DFT results

Calculations on BaSrZrRuO6 (space group F-43m) with PBEsol yield a computed band gap of 0.00 eV. With HSE06@PBE, we obtain for trigonal Ga2AlP2As (space group P3m1) a computed band gap of 1.88 eV. With r2SCAN, we obtain for tetragonal ordered Hf0.5Zr0.5SnSi2O8 (space group P-4m2) a computed band gap of 3.18 eV. Calculations on orthorhombic Ag5NiSn2 (space group Pmm2) with PBEsol yield a computed band gap of 0.00 eV. Calculations on monoclinic InGa2N3 (space group Cm) with HSE06@PBE yield a computed band gap of 1.57 eV. Calculations on orthorhombic ordered NbAs0.5P0.5(100) (space group Pmm2) (8.4 Å thick layer) with HSE06 yield a computed band gap of 0.00 eV. With PBEsol, we obtain for a (001) film of CdO (about 7 Å thick, with Mg for the outermost Cd) a computed band gap of 1.26 eV. Experimentally, SiSe2 (phase not stated) has a band gap of 2.4 eV. Calculations on orthorhombic silicon diselenide (space group Fdd2) with GLLB-SC yield a computed band gap of 4.15 eV. Calculations on trigonal Ga2AlAsSb2 (space group P3m1) with HSEsol (remark: doubtful: the run may have ended in a false, metastable or unconverged electronic or spin state) yield a computed band gap of 0.00 eV. With PBE, we obtain for a film with its surfaces parallel to the (10-10) planes of lithium chloride (thickness ≈ 14 Å, I substituted for the outermost Cl) a computed band gap of 3.49 eV. With PBE+SOC, we obtain for Pb2SiGeSn2 (space group P3m1) a computed band gap of 0.00 eV. Calculations on hexagonal Pt6GeGa2 (space group P-6) with LDA yield a computed band gap of 0.00 eV. Calculations on rhombohedral Sc3GaO6 (space group R3) with HSEsol yield a computed band gap of 5.91 eV. With vdW-DF2, we obtain for AgAl4 (space group R-3m) a computed band gap of 0.00 eV. Calculations on monoclinic ordered Cd0.75Hg0.25SbS2Cl (space group Pm) with PBE0@PBE yield a computed band gap of 2.94 eV. Calculations on trigonal Li2FCl (space group P3m1) with PBE yield a computed band gap of 5.24 eV.